Computed values

Compound, System, Functional, Remark, Result
dissociation of adsorbed (CH3)2NNH2 into adsorbed N(CH3)2 and adsorbed NH2 on Ir(111) bearing 3.1 acetylacetonate ligands per nm², "1.61 nm² cell, acac: acetylacetonate", harmonic transition-state theory on rev-vdW-DF2, "this method missed its lab check on clean surfaces' barriers; the layer has a lower arrangement that the search missed; the layer rearranges into a higher form than its reference, and a lower one may exist; the search may have missed a lower arrangement of the layer; any barrier to entering the layer is left out; may be too fast, as any rise to the separated fragments isn't counted", "log10 γ (reaction probability per gas-phase collision with the surface, no blocking by the layer, 300 °C) -4.3"
reaction Ru(C6H6)(chd)* → Ru(chd)* + C6H6* on Al-terminated RuAl(100) precovered with 16.1 H per nm², "1.61 nm² cell, chd: 1,3-cyclohexadiene", harmonic transition-state theory on r2SCAN+rVV10//rev-vdW-DF2, "the same calculation in rev-vdW-DF2 missed its lab check on clean surfaces' barriers; any barrier to entering the layer is left out; DFT didn't follow the whole path; may be too fast, as any rise to the separated fragments isn't counted", "log10 γ (reaction probability per gas-phase collision with the surface, no blocking by the layer, 300 °C) 0.0"
the reaction Pt(CH3)2(CO)2* → Pt(CH3)2(CO)* + CO* on Si-terminated PtSi(011) (axes b < a < c) precovered with 5.7 I per nm², 1.58 nm² cell, harmonic transition-state theory on RPBE//rev-vdW-DF2, "the barrier may be too high, as the path starts above the reactants' lowest state; no saddle was found on the path; may be too fast, as any rise to the separated fragments isn't counted", "log10 γ (reaction probability per gas-phase collision with the surface, no blocking by the layer, 300 °C) -15.4"
dissociation of adsorbed (CH3)2NNH2 into adsorbed N(CH3)2 and adsorbed NH2 on Ru(0001) bearing 2.5 acetylacetonate ligands per nm², "1.59 nm² cell, acac: acetylacetonate", harmonic transition-state theory on optB88-vdW//rev-vdW-DF2, "the same calculation in rev-vdW-DF2 missed its lab check on clean surfaces' barriers; any barrier to entering the layer is left out; may be too fast, as any rise to the separated fragments isn't counted", "log10 γ (reaction probability per gas-phase collision with the surface, no blocking by the layer, 300 °C) 0.0"
"IrCl3* ⟶ IrCl2* + Cl* on a 19.1 nm⁻² Ir-precovered, Si-terminated IrSi(011) surface (b < a < c)", A = 1.57 nm², harmonic transition-state theory on RPBE//rev-vdW-DF2, "the surface itself rearranges; may be too fast, as any rise to the separated fragments isn't counted", log10 of the fraction of gas-phase collisions with the surface that lead to reaction at 300 °C 0.0
"dissociation of adsorbed MoF6 into adsorbed MoF5 and F on Mo-covered, Si-terminated tetragonal MoSi2(112) (19.4 Mo nm⁻²)", A = 1.24 nm², harmonic transition-state theory on rev-vdW-DF2, "this method missed its lab check on clean surfaces' barriers; may be too fast, as any rise to the separated fragments isn't counted; further bonds break past the saddle", log10 of the fraction of gas-phase collisions with the surface that lead to reaction at 300 °C 0.0
the reaction Cu(dmap)2* → Cu(CH3N(CH3)CH2C(CH3)O)(dmap)* + H* on Al-terminated θ-CuAl2(001) precovered with 16.4 H per nm², "1.83 nm² cell, dmap: 1-dimethylamino-2-propoxide", harmonic transition-state theory on rev-vdW-DF2, "this method missed its lab check on clean surfaces' barriers; the saddle has no imaginary mode on a rigid slab; the surface itself rearranges; the layer rearranges into a higher form than its reference, and a lower one may exist; may include a further rebuilding of the surface; may be too fast, as any rise to the separated fragments isn't counted", "log10 γ (reaction probability per gas-phase collision with the surface, no blocking by the layer, 300 °C) 0.0"
"WOCl4(ads) → WCl4(ads) + O(ads) on tetragonal WSi2(112) (Si termination, Si precoverage 14.5 nm⁻²)", A = 1.24 nm², harmonic transition-state theory on rev-vdW-DF2, "this method missed its lab check on clean surfaces' barriers; the barrier may be too high, as the path starts above the reactants' lowest state; the saddle has no imaginary mode on a rigid slab; the search may have missed a lower arrangement of the layer; further bonds break past the saddle", log10 of the fraction of gas-phase collisions with the surface that lead to reaction at 300 °C 0.0
"RuCl4* → RuCl3* + Cl* on a RuSi(110) slab (CsCl type, Ru/Si-terminated) with a preadsorbed Cl coverage of 6.2 nm⁻²", A = 0.97 nm², harmonic transition-state theory on optB88-vdW//rev-vdW-DF2, "the same calculation in rev-vdW-DF2 missed its lab check on clean surfaces' barriers; the saddle has no imaginary mode on a rigid slab; the surface itself rearranges; the layer rearranges into a higher form than its reference, and a lower one may exist; the search may have missed a lower arrangement of the layer; any barrier to entering the layer is left out; may be too fast, as any rise to the separated fragments isn't counted", "log10 γ (reaction probability per gas-phase collision with the surface, no blocking by the layer, 300 °C) 0.0"
surface step (CH3)2NNH2* → N(CH3)2* + NH2* on Mo (110) precovered by 2.3 (EtCp) per nm², A = 1.75 nm², harmonic transition-state theory on RPBE//rev-vdW-DF2, "any barrier to entering the layer is left out; may be too fast, as any rise to the separated fragments isn't counted", "log10 γ (reaction probability per gas-phase collision with the surface, no blocking by the layer, 300 °C) -16.5"
RhCl(PF3)2* → RhCl(PF3)* + PF3* on Rh(111) precovered with 11.4 Al atoms/nm², A = 1.57 nm², harmonic transition-state theory on optB88-vdW//rev-vdW-DF2, "the same calculation in rev-vdW-DF2 missed its lab check on clean surfaces' barriers; the surface itself rearranges; counts from the reactant's rearranged layer; the top may be too high, as its layer is in a higher form than the reactant's; the search may have missed a lower arrangement of the layer; may be too fast, as any rise to the separated fragments isn't counted", log10 of the fraction of gas-phase collisions with the surface that lead to reaction at 300 °C 0.0
the reaction Si3H8* → SiH3SiH2SiH2* + H* on Si-terminated CoSi2(111) precovered with 2.7 Me-amd per nm², "1.49 nm² cell, Me-amd: N,N'-dimethylacetamidinate", harmonic transition-state theory on RPBE//rev-vdW-DF2, the layer has a lower arrangement that the search missed, "log10 γ (reaction probability per gas-phase collision with the surface, no blocking by the layer, 300 °C) -23.8"
reaction AlH3(N(CH3)3)* → AlH3* + N(CH3)3* on Al-terminated Al3Ta(110) precovered with 15.1 F per nm², A = 1.4 nm², harmonic transition-state theory on optB88-vdW//rev-vdW-DF2, "the same calculation in rev-vdW-DF2 missed its lab check on clean surfaces' barriers; the layer has a lower arrangement that the search missed; the surface itself rearranges; counts from the reactant's rearranged layer; the top may be too high, as its layer is in a higher form than the reactant's; the search may have missed a lower arrangement of the layer; may include a further rebuilding of the surface; any barrier to entering the layer is left out; only an estimate, as no saddle converged; may be too fast, as any rise to the separated fragments isn't counted", "log10 γ (reaction probability per gas-phase collision with the surface, no blocking by the layer, 300 °C) 0.0"
the reaction Al(dmap)(CH3)2* → Al(CH3)2* + dmap* on Al/Ni-terminated NiAl(110) precovered with 2.4 dmap per nm², "1.64 nm² cell, dmap: 1-dimethylamino-2-propoxide", harmonic transition-state theory on RPBE//rev-vdW-DF2, "the layer has a lower arrangement that the search missed; the layer rearranges into a higher form than its reference, and a lower one may exist; may be too fast, as any rise to the separated fragments isn't counted", "log10 γ (reaction probability per gas-phase collision with the surface, no blocking by the layer, 300 °C) -34.7"
the reaction Si2Cl6* → SiCl2SiCl3* + Cl* on Si-terminated NbSi2(10-12) precovered with 3.3 N(CH3)2 per nm², 1.53 nm² cell, harmonic transition-state theory on RPBE//rev-vdW-DF2, "the layer rearranges into a higher form than its reference, and a lower one may exist; the search may have missed a lower arrangement of the layer; getting through the layer probably has a higher barrier; may be too fast, as any rise to the separated fragments isn't counted", "log10 γ (reaction probability per gas-phase collision with the surface, no blocking by the layer, 300 °C) -20.5"
AlH(CH3)2* dissociation to Al(CH3)2* and H* on the Al/Rh-terminated RhAl(110) surface at a preadsorbed CH3 coverage of 7.9 nm⁻², A = 1.01 nm², harmonic transition-state theory on RPBE//rev-vdW-DF2, "the surface itself rearranges; the layer rearranges into a higher form than its reference, and a lower one may exist; any barrier to entering the layer is left out", "log10 γ (reaction probability per gas-phase collision with the surface, no blocking by the layer, 300 °C) -17.8"